Task: estimate the PET-OMat-S (machine-learned potential) result for vanadium tungsten boride (VWB₂) (Imm2, no. 44).
Answer: maximum zone-centre vibrational frequency of the computational cell 660.4 cm-1

Q: What does r2SCAN give for lanthanum zirconium titanium germanide (La₂ZrTiGe₂) (P4̄m2, no. 115)?
A: The theoretical density is 6.348 g/cm³, the mean nearest-neighbor separation is 2.933 Å, the unit-cell edge length a is 4.239 Å, the c is 8.184 Å and the average distance from Ge to its 4 nearest neighbors is 2.818 Å.

Task: estimate the HSE12s result for Pt2Mo-type MoNi₂.
Answer: DOS near EF (about ±0.4 eV) 0.454 states/eV per atom

Q: What does r2SCAN+rVV10 give for Hf2TaWSi2 (Pmn21) (2 + 2 superlattice)?
A: The formation energy from the elements is -0.75 eV per atom.

Q: What does PBEsol give for barium molybdenum tungsten oxide (Ba₂MoWO₈) (P2/c, no. 13) (2:2 superlattice) (remark: doubtful)?
A: The directionally averaged hole effective mass (harmonic mean) is 3.041 m_e.

Q: What does PBEsol give for Sr2BiBr (R-3m)?
A: The formation energy from the elements is -1.42 eV per atom.

Q: What does PET-OMAD-S+D3(BJ) (machine-learned potential) give for a nanosheet of S₂Sb₂Te?
A: The formation energy from the elements is -0.12 eV per atom.

Q: What does rigid-ion Morse (force field) give for B1 CaO?
A: The GH is 65.92 GPa, the E_Hill is 167.2 GPa, the single-crystal elastic constant C11 is 269.3 GPa, the single-crystal elastic constant C12 is 45.61 GPa, the single-crystal elastic constant C44 is 45.59 GPa and the Poisson's ratio νH in the Hill approximation is 0.268.
Measurements on it find a shear modulus of 74 GPa (rock salt, 273 K, Hill average of single-crystal constants, ultrasonic pulse), a Young's modulus of 200 GPa (ceramic), a C11 of 224 GPa (lime, single crystal, 298 K), a C12 of 60 GPa, a C44 of 81 GPa (NaCl type, single crystal, 298 K) and a Poisson's ratio of 0.218 (rock salt, 298 K, Hill average of single-crystal constants, pulse ultrasonics).